monoclinic SrAg₂SiSe₂S₂ (C2, no. 5) by r²SCAN → electronic permittivity 6.16, ionic permittivity 7.30, refractive index 2.48, birefringence 0.246, reflectance below the gap 0.181, electronic polarisability 28.5 Å³ per formula unit
trirutile iron tellurate, at 300 K by r2SCAN+U → frequency below which heat is carried in 100 nm grains (50%) 118 cm-1, frequency below which heat is carried in 100 nm grains (90%) 269 cm-1